PBEsol gives Cs₄LiAgV₂O₈ (Cm) a mean distance from Li to its 4 nearest neighbours of 1.988 Å and a mean distance from Ag to its 4 nearest neighbours of 2.257 Å.
PBE gives Na₃LiTa₂Nb₂O₁₂ (Cm) a mean distance from Li to its 4 nearest neighbours of 2.092 Å and a mean distance from Na to its 4 nearest neighbours of 2.302 Å.